Calculated properties

1. ordered Ag₂HgSi₀.₅Ge₀.₅S₄ (Pm, #6): HSE12s calculated energy gap 1.70 eV
2. Ag₄ScTi (101) (P4/mmm, #123), slab thickness = 12.8 Å: HSE12 calculated energy gap 0.00 eV
3. Hf₂Mo₃Si₄ (010) (P2₁/c, #14), slab thickness = 10.0 Å: vdW-DF3-opt2 calculated energy gap 0.00 eV
4. HfO₆TaV (100) (P4₂nm, #102), slab thickness = 4.7 Å: DFT (r2SCAN) calculated energy gap 0.86 eV